At the HSE06+D3 level, cubic CS2 in Pa-3 shows a calculated band gap of 4.43 eV.
At the r²SCAN+SOC level, tetragonal Y3Pd2Ga in P4/mmm shows a calculated band gap of 0.00 eV.
At the HSEsol level, orthorhombic YCo2Ni2Sn in Cmmm shows a calculated band gap of 0.00 eV.
According to evGW0@PBEsol, rhombohedral Ga4C3 in R-3m (biaxially strained by +1.6% in the (0001) plane, cell otherwise fixed) has a calculated band gap of 1.00 eV.
According to HSE06 hybrid DFT, AgAlSiS4 in I-4 has a calculated band gap of 3.67 eV.
According to r²SCAN+D3(BJ), tetragonal ScVSi in P4/nmm has a calculated band gap of 0.00 eV.
At the HISS level, Co2HfSi2 in I4/mmm (-2% biaxial strain in the (110) plane) shows a calculated band gap of 0.00 eV.
At the WC+SOC level, hexagonal BaPt3Cu2 in P6/mmm shows a calculated band gap of 0.00 eV.
At the HSE06 hybrid DFT level, tetragonal Fr2K2OCl2 in I4/mmm shows a calculated band gap of 2.21 eV.
At the DFT (PBEsol) level, trigonal BaCaAg2As2 in P-3m1 shows a calculated band gap of 0.00 eV.
When Si0.5Ge0.5 (alloy, amorphous) is measured, the optical gap is 1.43 eV (film, hydrogenated a-Si,Ge:H, about 50 at.% Ge, magnetron sputtered, Tauc plot). According to DFT-LDA, hexagonal SiGe in P63/mmc has a calculated band gap of 0.00 eV.
According to r2SCAN meta-GGA, MgZn5S2Se2Te2 in P1 has a calculated band gap of 1.64 eV.
At the GW (G0W0 from r²SCAN) level, PbTa2O6 in C2/m shows a calculated band gap of 4.75 eV.
At the HSE06 hybrid DFT level, tetragonal Na2O in P42/mnm shows a calculated band gap of 2.42 eV.
According to HSE06 hybrid DFT, scheelite CaWO4 (uniaxial [001] strain of +1%) has a calculated band gap of 5.83 eV.
At the PBE0 level, tetragonal W2SO5 in P4mm ((110) in-plane biaxial strain of +0.5%) shows a calculated band gap of 2.34 eV.